- bixbyite (Ia-3) Y$_{2}$O$_{3}$ with a hydroxylated (111) face carrying bridging OH at an areal density of 3.1 nm⁻², surface Y atom (bonded to 5 O, and to N of the adsorbate; 1.1 Å below the adsorbate-free surface's top heavy atom) beside the adsorbed product of the step OH* + aniline → NHPh* + H2O, adsorbed at a surface density of 0.52 × 10¹⁴ per cm²: r2SCAN on r2SCAN+rVV10 geometries (remark: the product may have lower forms) ground-state partial charge on Y from Bader analysis 2.21 e, Bader charge on Y in the core-hole state, including the charge of the hole 2.52 e